{"formula": "amorphous HfO2 with 6.7×10¹⁴ OH/cm²", "case": "reaction SiMe3(NHSiMe3) → SiMe3* + NHSiMe3* (with one of the surface's OH pulled off it and onto the Si, so that the unit has no bond to the surface; SiMe3(NHSiMe3) = hexamethyldisilazane), 10 Pa gas pressure, 1.19 nm² cell", "xc": "transition-state theory on HSE06-D3(BJ)//r2SCAN+rVV10", "remark": "r2SCAN+rVV10 missed its lab check on sticking probabilities; one patch of a glass that a learned potential made; with estimated vibrations", "log10 of the rate constant of the reaction from the adsorbed state in s⁻¹ (250 °C)": -0.8}
{"formula": "clean TiN(100) surface", "case": "reaction Mo(cht)(CO)3 → C10H7MoO3* + H* (by C-H scission, on the surface's metal atoms; Mo(cht)(CO)3 = tricarbonyl(cycloheptatriene)molybdenum) at a full inhibitor layer of 3-hexyne (bound by hexyne → C6H9* + ½ H2; 2.8 per nm²), 10 Pa gas pressure, 1.78 nm² cell", "xc": "transition-state theory on rev-vdW-DF2//r2SCAN+rVV10", "remark": "not checked against measurements; with estimated vibrations", "Arrhenius activation energy of the reaction from the adsorbed state (250 °C) [eV]": 2.35, "log10 of the rate constant of the reaction from the adsorbed state in s⁻¹ (250 °C)": -11.9, "log10 of the reaction probability per collision (250 °C)": -26.4}
{"formula": "bare W(110) surface", "case": "reaction C8H17S* → C8H17* + S* at a full inhibitor layer of 1-octanethiol (bound by OctSH → C8H17S* + ½ H2; 6.1 per nm²), supercell area of 1.48 nm²", "xc": "transition-state theory on r2SCAN+rVV10", "remark": "this method missed its lab check on layers' densities and losses; the products may lie far above their lowest places; with estimated vibrations", "log10 of the reverse rate constant in s⁻¹ (250 °C)": 9.1}
{"formula": "bare Cu(111)", "case": "H2O adsorbed on a full inhibitor layer of octylphosphonic acid (bound by OctPO3H2 → PC8H18O3* + ½ H2; 5.4 per nm²), 1.48 nm² cell", "xc": "r2SCAN+rVV10", "remark": "this method missed its lab check on layers' densities and losses; includes a rearrangement of the surface", "molecular adsorption energy (negative if bound) [eV]": -0.28}
{"formula": "bare Ru(0001) surface", "case": "reaction Hf(NMe2)4 → Hf(NMe2)3* + NMe2* (Hf(NMe2)4 = tetrakis(dimethylamido)hafnium) at a full inhibitor layer of CF3C2H4SH (bound by CF3C2H4SH → C3H4SF3* + ½ H2; 5.7 per nm²), less one molecule per cell,, 10 Pa gas pressure, 1.57 nm² cell", "xc": "transition-state theory on r2SCAN+rVV10", "remark": "not checked against measurements; a surface atom is drawn up, over an unknown barrier; from a constrained structure, not a true saddle; the reference layer relaxed to a lower form; with estimated vibrations", "log10 of the prefactor of the reaction from the adsorbed state in s⁻¹ (250 °C)": 8.6, "log10 of the rate constant of the reaction from the adsorbed state in s⁻¹ (250 °C)": -48.8}
{"formula": "amorphous SiO2 with 4.1×10¹⁴ OH/cm²", "case": "reaction [C7H5O2]* + Ru(EtCp)2 → EtCp* + [C7H5O2]Ru(EtCp) (Ru(EtCp)2 = bis(ethylcyclopentadienyl)ruthenium) at a full inhibitor layer of benzoic acid (bound by PhCOOH + OH* → C7H5O2* + H2O; 3.4 per nm²), 10 Pa gas pressure, 1.45 nm² cell", "xc": "transition-state theory on r2SCAN+rVV10", "remark": "not checked against measurements; from a constrained structure, not a true saddle; one patch of a glass that a learned potential made; the slab has a lower form; with estimated vibrations", "log10 of the rate constant of the reaction from the adsorbed state in s⁻¹ (250 °C)": -41.4, "log10 of the reaction probability per collision (250 °C)": -52.8}